{"formula": "PaSr2Te6Tl3", "sg": "C2/m, no. 12", "xc": "r2SCAN+rVV10", "nearest neighbours (Pa–Te) [Å]": 3.01, "nearest neighbours (Sr–Te) [Å]": 3.29, "nearest neighbours (Tl–Te) [Å]": 3.39}
{"formula": "Al9BaRh2", "sg": "P6/mmm, no. 191", "xc": "DFT-r2SCAN", "nearest neighbours (Rh–Al) [Å]": 2.33, "nearest neighbours (Ba–Al) [Å]": 3.61}
{"formula": "La2NiPt3Sn4", "sg": "P-4m2, no. 115", "xc": "DFT-r2SCAN", "nearest neighbours (Ni–Sn) [Å]": 2.62, "nearest neighbours (Pt–Sn) [Å]": 2.62, "nearest neighbours (La–Ni) [Å]": 3.43}
{"formula": "ZrNiBi", "sg": "Pmma", "xc": "r2SCAN+rVV10", "nearest neighbours (Ni–Ni) [Å]": 2.44, "nearest neighbours (Zr–Ni) [Å]": 2.67, "nearest neighbours (Ni–Bi) [Å]": 2.72}
{"formula": "Mo2PtRh5", "sg": "Amm2, no. 38", "xc": "DFT-r2SCAN", "nearest neighbours (Mo–Rh) [Å]": 2.68, "nearest neighbours (Rh–Rh) [Å]": 2.69, "nearest neighbours (Rh–Pt) [Å]": 2.71}
{"formula": "Co4Ni15Zn", "sg": "P4/mmm", "xc": "DFT-r2SCAN", "nearest neighbours (Co–Ni) [Å]": 2.44, "nearest neighbours (Ni–Zn) [Å]": 2.47}
{"formula": "BaYMnO4", "sg": "Pnma", "xc": "r2SCAN+U", "nearest neighbours (Mn–O) [Å]": 1.88, "nearest neighbours (Y–O) [Å]": 2.21, "nearest neighbours (Ba–O) [Å]": 2.67}
{"formula": "RbTiF4", "sg": "P4/mbm", "xc": "r2SCAN+U", "nearest neighbours (Ti–F) [Å]": 1.90, "nearest neighbours (Rb–F) [Å]": 3.04}
{"formula": "C13H10BrF3N2O2", "sg": "P-1, no. 2", "xc": "r2SCAN+rVV10", "nearest neighbours (H–N) [Å]": 1.02, "nearest neighbours (C–H) [Å]": 1.08, "nearest neighbours (C–O) [Å]": 1.22, "nearest neighbours (C–F) [Å]": 1.33, "nearest neighbours (C–N) [Å]": 1.33, "nearest neighbours (C–C) [Å]": 1.39}
{"formula": "I2PbY2", "sg": "P-3m1, no. 164", "xc": "r2SCAN+rVV10", "nearest neighbours (Pb–Y) [Å]": 3.05, "nearest neighbours (Y–I) [Å]": 3.18}
{"formula": "TaNb14Mo", "sg": "P4/mmm", "xc": "DFT-r2SCAN", "nearest neighbours (Nb–Mo) [Å]": 2.82, "nearest neighbours (Nb–Nb) [Å]": 2.84, "nearest neighbours (Ta–Nb) [Å]": 2.86}
{"formula": "Fe3O8", "sg": "R-3m, no. 166", "xc": "r2SCAN+U", "nearest neighbours (O–O) [Å]": 1.38, "nearest neighbours (Fe–O) [Å]": 1.93}